r²SCAN gives Zn₂RhBa in R3m, no. 160 an Im ε_inter at ħω = 0.5 eV of 92, an Im ε_inter at ħω = 0.75 eV of 46, an Im ε_inter at ħω = 1 eV of 26, an Im ε_inter at ħω = 1.25 eV of 15, an Im ε_inter at ħω = 1.5 eV of 14 and an Im ε_inter at ħω = 2 eV of 15. r²SCAN predicts that Cu₂Zr₂GeSiP₂ in P-4m2, no. 115 has an Im ε_inter at ħω = 0.5 eV of 41, an Im ε_inter at ħω = 0.75 eV of 35, an Im ε_inter at ħω = 1 eV of 28, an Im ε_inter at ħω = 1.25 eV of 21, an Im ε_inter at ħω = 1.5 eV of 20 and an Im ε_inter at ħω = 2 eV of 20. r²SCAN predicts that SnNbHfB in P-3m1, no. 164 has an Im ε_inter at ħω = 3 eV of 17 and an Im ε_inter at ħω = 5 eV of 11. r²SCAN gives Ca2Pt4Ge3P in P-4m2 an Im ε_inter at ħω = 3 eV of 6.7 and an Im ε_inter at ħω = 5 eV of 6.6. r²SCAN predicts that GaRu₂ScC in Cmcm, no. 63 has an Im ε_inter at ħω = 0.5 eV of 40, an Im ε_inter at ħω = 0.75 eV of 38, an Im ε_inter at ħω = 1 eV of 33, an Im ε_inter at ħω = 1.25 eV of 27, an Im ε_inter at ħω = 1.5 eV of 30 and an Im ε_inter at ħω = 2 eV of 23. r²SCAN gives GaCuPd₃ in Cmcm, no. 63 an Im ε_inter at ħω = 3 eV of 9.5 and an Im ε_inter at ħω = 5 eV of 5.6. r²SCAN+rVV10 predicts that La₆Ge₂AsSe₃ in C2/m, no. 12 has an Im ε_inter at ħω = 3 eV of 7.7 and an Im ε_inter at ħω = 5 eV of 7.8. r²SCAN gives Ca2Ir4Ge3Si in P-4m2 an Im ε_inter at ħω = 0.5 eV of 57, an Im ε_inter at ħω = 0.75 eV of 45, an Im ε_inter at ħω = 1 eV of 37, an Im ε_inter at ħω = 1.25 eV of 29, an Im ε_inter at ħω = 1.5 eV of 25 and an Im ε_inter at ħω = 2 eV of 15. r²SCAN gives V₆CS₂ in C2/m, no. 12 an Im ε_inter at ħω = 3 eV of 19 and an Im ε_inter at ħω = 5 eV of 9.3. r²SCAN+rVV10 predicts that La8AsSe4S3 in R-3m has an Im ε_inter at ħω = 0.5 eV of 62, an Im ε_inter at ħω = 0.75 eV of 20, an Im ε_inter at ħω = 1 eV of 8.1, an Im ε_inter at ħω = 1.25 eV of 3.8, an Im ε_inter at ħω = 1.5 eV of 2.4 and an Im ε_inter at ħω = 2 eV of 1.8. r²SCAN+rVV10 predicts that BiPd₂Sr₂ in C2/c, no. 15 has an Im ε_inter at ħω = 3 eV of 8.9 and an Im ε_inter at ħω = 5 eV of 5.5. r²SCAN gives Sc3AgGa5 in P-62m an Im ε_inter at ħω = 0.5 eV of 23, an Im ε_inter at ħω = 0.75 eV of 26, an Im ε_inter at ħω = 1 eV of 24, an Im ε_inter at ħω = 1.25 eV of 23, an Im ε_inter at ħω = 1.5 eV of 28 and an Im ε_inter at ħω = 2 eV of 29.